BaNb2Bi2O11 (space group R-3m, rhombohedral) | DFT (PBEsol) (remark: doubtful) | orientationally averaged effective hole mass (harmonic average): 4.648 m₀
Pb3ZrTi2O9 (space group P4/mmm, tetragonal) | DFT (PBEsol) | unit-cell parameter a: 4.013 Å | cell length c: 11.91 Å | theoretical density: 8.246 g/cm^3 | average nearest-neighbour interatomic distance: 2.125 Å